Crystal	Space group	Case	Method	Computed bandgap [eV]	experiment
Mn5Fe2Ni7	P4/mmm, #123	+3.6% biaxial strain parallel to (001), zero out-of-plane strain	hybrid DFT (HSE06)	0.00	-
Cs3Na3Bi2	P3m1	-	hybrid DFT (HSE06)	0.16	-
Ta2MnRu3	P4/mmm, #123	-	mBEEF	0.00	-
ordered Cd0.5Zn0.5Te	P-4m2, #115	+1% [110] uniaxial strain	HSEsol	1.56	-
LaCr4Se8	R-3m	spins alternating (10-10) planes	DFT (PBEsol)	0.00	-
TiZrTaSe6	P3m1	+1.5% biaxial strain in the (0001) plane	hybrid DFT (HSE06)	0.00	-
hexagonal SrNiO3	P63/mmc	at 9 GPa	evGW@r²SCAN	3.94	-
Li2SiO3	Cmc21, #36	+3.6% strain along the [010] axis, no transverse cell relaxation	DFT (PBEsol)	4.97	-
AgGaS2	P3m1, #156	-1.5% [11-20] uniaxial strain	hybrid DFT (HSE06)	1.59	unstrained AgGaS2 (I-42d): band gap = 2.7 eV
GdC2	C2/c, #15	-	hybrid DFT (HSE06)	0.00	-
Ca5BiPO2	Cm, #8	-	hybrid DFT (HSE06)	2.08	-
Sr4Zr3O10	I4/mmm, #139	-	DD-r²SCANH	5.69	-
ordered Al0.25In0.75Br3	C2, #5	-	rev-vdW-DF2	2.33	-
eta-UO3	-	strained +5.4% in shear between [100] and [010]	hybrid DFT (HSE06)	3.78	unstrained UO3 (phase not stated): band gap = 2.3 eV
TaTiPtSe6	Cm	at 0.5 GPa	hybrid DFT (HSE06)	0.00	-
In6WO12	R-3, #148	strained +1.8% in shear between [1-100] and [0001]	PBE0@PBE	4.31	-